Calculated properties

## InGaAl₂N₄ [Pm, monoclinic], +1.5% biaxial strain in the (010) plane
DFT-PBEsol results
harmonic mean of the directional hole effective masses: 0.491 m_0
elastic strain energy: 5.826 meV/atom
average in-plane stress (tensile positive): 5.325 GPa

## Cs2PdI6 [I4/mmm], +1% biaxial strain in the (001) plane, other dimensions held
HSE06@PBE results
calculated minimum vertical band gap: 1.306 eV

## Bi4O3S3 [P2/m]
DFT-PBEsol results
remark: doubtful
harmonic mean of the directional hole effective masses: 0.233 m_0

## SnPb₂Se₂Te [P3m1, trigonal]
rev-vdW-DF2 results
average volume per atom: 30.3 Å^3/atom

## Cd₄S₃Se [P3m1, trigonal]
HSE06@PBE results
calculated minimum vertical band gap: 1.625 eV

## TaNb₂N₃ [P6̄m2, hexagonal]
revTPSS results
density of states N(E) averaged over approximately E_F ± 0.2 eV: 0.090 states/eV per atom

## Hg4S2SeTe [P3m1], P3m1 order with 30% unlike pairs
Stillinger-Weber (force field) results
average volume per atom: 27.7 Å^3/atom

## Ti₃VO₈ [C2/m, monoclinic], +3% uniaxial strain along [010]
DFT-r2SCAN results
largest local magnetic moment (spin contribution): 0.960 Bohr magnetons

## PbSe [I4/mmm, tetragonal]
rev-vdW-DF2 results
mass per unit volume: 8.099 g/cm^3
average distance from each atom to its closest neighbor: 3.079 Å
unit-cell edge length a: 4.355 Å
c: 6.189 Å
mean distance between the lead site and the 3 closest atoms: 3.079 Å
observed: PbSe (cubic, Fm-3m): density 8.15 g/cm³

## Fe₇Pt [Im3̄m, cubic], on the lattice of Fe7Co
DFT-PBE results
density of states N(E) averaged over approximately E_F ± 0.2 eV: 1.075 states/eV per atom
spin polarization ratio near the Fermi energy: 6.28 %
largest local magnetic moment (spin contribution): 2.243 Bohr magnetons

## Hf2ZrC3 [P2/m]
DFT (LDA) results
density of states N(E) averaged over approximately E_F ± 0.4 eV: 0.148 states/eV per atom

## LaBiAl2O6 [I-42m], +0.75% biaxial strain in the (001) plane
DFT-PBE results
average volume per atom: 11.2 Å^3/atom

## BaPbGe₂O₆ [P4/mmm, tetragonal]
DFT-PBE results
remark: doubtful
density of states N(E) averaged over approximately E_F ± 0.2 eV: 0.083 states/eV per atom

## SiGe3O8 [C2], +1% uniaxial strain along [010]
DFT-r2SCAN results
harmonic mean of the directional hole effective masses: 2.715 m_0
elastic strain energy: 0.070 meV/atom
σ (uniaxial, tension positive): 0.413 GPa

## ZrSi5N8 [Pm]
DFT-PBE results
conduction-band effective mass: 1.09 m_0

## Nb₈Ni₂SnSi [P422, tetragonal]
DFT-PBEsol results
average volume per atom: 16.4 Å^3/atom